Fe₃Co₂Ga (C2/m, monoclinic) by MACE-MPA-0 (machine-learned potential) -> volume per atom 12.0 Å^3/atom